Computed values

Ge-Si bond oxidation intermediate of GeH2(SiH3)-SiH3 (cluster model of SiGe) with H2O2 in aqueous solution, 4 further explicit waters, etchant at 1 mol/L, multistep oxidation; at this point: with the bond whole | ωB97M-V/SMD//B3LYP-D4 | Wiberg bond index of the Ge–Si bond to the leaving group: 0.96 | IAO-derived charge of the germanium center: 0.02 e | IAO charge on the leaving Si: 0.53 e
m-HfO2, nitrogen–sulfur defect pair (N_O–S_O), charge 0, spin 1/2, on the O site with 4 Hf at a mean 2.20 Å and the O site with 3 Hf at a mean 2.08 Å, about C1 symmetry, nucleus: O with 3 Hf at 2.02 to 2.23 Å, 4.86 Å from the atom with the most spin | r²SCAN on HSE06 geometries (remark: this charge is never the stable one; in a test radical the isotropic part was over 25% off the all-electron value) | isotropic hyperfine interaction with the oxygen-17 nucleus: -7.64 MHz | electron–nuclear dipolar coupling constant T for ¹⁷O (A∥ = A_iso + 2T): -4.90 MHz
HNMe2 adsorbed on GaN(0001), with three F for every four top Ga atoms, coverage 0.95 per nm², intact | r²SCAN+rVV10 (remark: the slab has an unscreened polarization field; a bond of the surface opens) | substrate deformation energy E_def,sub: 1.20 eV | deformation energy of the adsorbate: 0.11 eV | adsorbate-surface interaction energy relative to the deformed fragments: -3.72 eV | nonlocal vdW term of the adsorption energy: -0.34 eV
SiO2 on 4H-SiC(0001) and (000-1), C atom (bonded to 3 Si at 1.77 to 1.78 Å; 2.1 Å from the defect's centre; 5.7 Å into the 4H-SiC from the interface at the C face (000-1) of 4H-SiC) (the higher in binding energy of 2 such) at a Si vacancy (charge -3; spin moment 1 μB; 6.4 Å into the 4H-SiC from the interface at the C face (000-1) of 4H-SiC) in a stack | r²SCAN ΔSCF on HSE06 geometries (remark: atoms' shifts narrowly missed their lab check; one small model of the interface; the mean of any spin-split line) | C 1s core-level shift relative to the mean binding energy inside defect-free 4H-SiC: -3.03 eV
4H-SiC, chlorine–carbon defect pair (Cl_C–C_i), on the hexagonal site of C, net spin 1 μB at charge 0 and 0 μB at charge -1 | HISS (remark: it has rearranged away from the named sites; such values missed their lab check) | vertical electron photoionization energy of the defect in charge state -1: 0.87 eV | vertical transition energy for radiative hole capture, initial charge state -1: 2.81 eV
Ta(NtBu)(NEt2)3 adsorbed on hydroxylated rutile SnO2(110), with 4.7 terminal OH and 4.7 bridging OH per nm², coverage 0.58 per nm², intact | RPBE-D3//r²SCAN+rVV10 (remark: not checked against measurements; the gap nearly closes, so it's sensitive to the cell and method; depends on the slab's thickness; at best metastable, as a reacted form is lower in r2SCAN+rVV10) | adsorption energy (negative if bound): -1.09 eV
amorphous Ga-Zn oxide (Ga:Zn = 1:1), Ga atom (bonded to 4 O; 3.19 Å from the defect) at an O vacancy holding one H (charge +1; as H on metal; the missing O was bonded to 2 Ga and 1 Zn; nearest metals Ga at 1.8 Å, Zn at 2.1 Å, Ga at 2.8 Å, Zn at 2.9 Å and Ga at 3.2 Å) | LAK on r²SCAN geometries (remark: such values missed their lab check; a learned potential made the glass) | C_Q(⁷¹Ga): 14.2 MHz
aqueous acid attack by H3O⁺ on cluster-modeled Ta2O5 (TaO(OH)2-OTaO(OH)2) with hydrolytic Ta-O bond rupture, 6 further explicit waters, etchant at 1 mol/L, hydrolysis | r²SCAN-D4/SMD//B3LYP-D4 (remark: this method missed its lab check; the change with temperature is unreliable; the metal has fewer neighbors than in many solids, so may react far more easily than its film; the metal may hold too few waters; ωB97M-V's barriers on metals are below measured ones; forms with a further bridge, which can be much lower, were left out) | base-10 logarithm of the per-bond Eyring rate in s⁻¹ at 80 °C and an etchant concentration of 1 mol L⁻¹: 3.2 | base-10 logarithm of the per-bond Eyring rate in s⁻¹ at 160 °C and an etchant concentration of 1 mol L⁻¹: 5.0